Computed values

We ran PBEsol on Ca2Hf3O8 (No. 12) and found that its volume is 14 Å³ per atom.
When Sc5Co4Ni (No. 123) (uniaxially strained by +0.8% along [100]) is calculated with HSE06, the uniaxial stress, positive in tension is 1.232 GPa.
When MAX-phase Ta2GaC (under biaxial strain of +1.2% in the (0001) plane) is calculated with AM05, the density of states within about 0.2 eV of the Fermi level is 0.392 states/eV per atom, the energy relative to the unstrained cell is 3.743 meV/atom and the mean in-plane stress, positive in tension is 3.676 GPa.
We ran PET-OMAD-S (machine-learned potential) on NbW2C2 (R-3m) (remark: without LO-TO splitting) and found that its highest zone-center phonon is 651 cm⁻¹.